DFT results

Within r2SCAN molecular dynamics, the recoil ejection of Ti from the surface of initially bare TiN(100), then modified (N replaced by O: 1.4 per nm²) (kick along the outward normal to the Ti atom, which has 4 Ti-N and 1 Ti-O bonds to the surface and lies 0.20 Å below the highest atom, 0.71 nm² cell at 0 K, one trajectory after a recoil of 8.854 eV) is found to have a maximum restoring force on the Ti atom of 3.99 eV/Å, a vertical distance risen by Ti at the point of strongest force of 1.42 Å, a zenith angle of the direction of travel as the ejected Ti clears the surface of 22 deg, a tangential kinetic energy of the titanium atom as it breaks free of the surface of 0.09 eV, a substrate kinetic energy as the titanium atom escapes from the surface of 0.44 eV and a max. displacement in the slab as the Ti gets clear of 0.16 Å.